Simulation summary

formula; system; functional; remark; result
α-cristobalite SiO2(101) with 4.9 single silanols per nm²; "etch step (*O)2Si(OH)2 + HCOOH(g) → (*O)Si(OCHO)(OH)2 + *OH (HCOOH breaking the Si-O back bond; once the site has reacted with 1 H2O), 1.63 nm² cell"; r2SCAN+rVV10; -; "equilibrium length of the product's new Si-O bond 1.66 angstrom; equilibrium length of the product's new O-H bond 0.98 angstrom"
amorphous InGaZnO4 with 6.9 OH per nm²; "reaction O-SiHCl2* + H2O → O-SiHCl(OH)* + HCl (co-reactant's ligand exchange; following O-H* + SiHCl3 → O-SiHCl2* + HCl; the grafted Si is bonded to one O of the surface), 1.16 nm² cell"; r2SCAN+rVV10; one patch of a glass that a learned potential made; formed Si-O bond length in the final state (FS) 1.65 angstrom
hydroxyl-terminated α-Al2O3(0001), 15.3 bridging OH per nm²; reaction O-H* + SiH2(NEt2)2 → O-SiH2(NEt2)* + HNEt2 (first ligand exchange), 1.37 nm² slab cell; r2SCAN+rVV10; -; formed Si-O bond length in the final state (FS) 1.62 angstrom
Ge(100)-(2×1) with one OH and one H per dimer, all OH on the same side of the dimer row; reaction O-H* + SiMe3(NMe2) → O-SiMe3* + HNMe2 (first ligand exchange), 1.28 nm² slab cell; r2SCAN+rVV10; -; formed Si-O bond length in the final state (FS) 1.66 angstrom
H-terminated Si(100)-(2×1), one H per dimer atom; etch step (*Si)2(*SiH)Si(OH) + H2O(g) + H2O(g) → (*Si)2Si(OH)2 + *SiH2 + H2O(g) (H2O breaking the Si-Si dimer bond, with a second H2O as the proton's relay), lateral cell area of 1.18 nm²; r2SCAN+rVV10; -; "d_Si-O (new bond, product) 1.65 angstrom; d_Si-H (new bond, product) 1.48 angstrom"
(OH + H)/Si0.5Ge0.5(100) (one Si–OH and one Ge–H per dimer, alternate sides of the row); etch step (*Ge)(*GeH)(*Si)Si(OH) + H2O(g) + H2O(g) → (*Ge)(*Si)Si(OH)2 + *GeH2 + H2O(g) (H2O breaking the Si-Ge dimer bond, with a second H2O as the proton's relay), target Si bound before the step to O at 1.66 Å, another Si at 2.36 Å and two Ge neighbours at 2.40 and 2.46 Å, 2.46 Å bond severed, in-plane cell area 1.22 nm²; r2SCAN+rVV10; one random arrangement of the alloy; "equilibrium length of the product's new Si-O bond 1.64 angstrom; equilibrium length of the product's new Ge-H bond 1.55 angstrom"
hydroxylated monoclinic HfO2(001), with 7.6 bridging OH per nm²; reaction O-H* + SiMe3(NMe2) → O-SiMe3* + HNMe2 (first ligand exchange), 1.06 nm² cell; r2SCAN+rVV10; -; formed Si-O bond length in the final state (FS) 1.66 angstrom
β-Si3N4(0001) with 6.0 NH2 and 6.0 NH per nm²; etch step (*N)2(*NH)SiF + MeOH(g) → (*N)2SiF(OCH3)···*NH2 (MeOH adding across the Si-N back bond (to *NH)), 1.50 nm² cell; r2SCAN+rVV10; -; "d_Si-O (new bond, product) 1.74 angstrom; d_N-H (new bond, product) 1.02 angstrom"
GaN(0001), with OH on three in four of the top Ga atoms and H2O on the rest; reaction O-H* + SiMe3(NMe2) → O-SiMe3* + HNMe2 (first ligand exchange), 1.05 nm² slab cell; r2SCAN+rVV10; the polar slab has an unscreened field; formed Si-O bond length in the final state (FS) 1.64 angstrom